Computed values

Formula, Symmetry, System, Theory, Result
Si2CGe, Pmn21, "(100) surface, 11.7 Å film", DFT-LDA, DOS near E_F (about ±0.2 eV) 0.106 states/eV per atom
ZrWC2, P-6m2, "(11-20) surface, 4.6 Å film", r²SCAN, DOS near E_F (about ±0.2 eV) 0.715 states/eV per atom
PtPdSi2(010) slab, "Pmc21, no. 26", 6.1 Å thick film, GGA-PBE, DOS near E_F (about ±0.2 eV) 0.475 states/eV per atom
IrCoGeSi(100) slab, "P21, no. 4", 9.3 Å thick film, GGA-PBE, DOS near E_F (about ±0.2 eV) 0.831 states/eV per atom
CoCrSi2, "P21, no. 4", -, r²SCAN, DOS near E_F (about ±0.2 eV) 0.462 states/eV per atom; degree of spin polarisation around E_F -32.80 %; maximum local spin moment 0.708 μB
TaSe2, P63/mmc, "sheet, 2 layers", optB86b-vdW, DOS near E_F (about ±0.2 eV) 0.801 states/eV per atom
HfTaSe2Te2, "Pm, no. 6", -, DFT-LDA, DOS near E_F (about ±0.2 eV) 0.457 states/eV per atom
NbWGe2Si2, -, "thin film exposing the (100) face, about 12 Å thick, orientation given in the ordered crystal's axes, with hafnium in place of the outermost germanium", rev-vdW-DF2, DOS near E_F (about ±0.2 eV) 0.564 states/eV per atom